Crystal; Space group; Functional; Computed least direct gap [eV]
monoclinic Ni₅K₃O₁₀; Cm, No. 8; r²SCAN+U; 0.77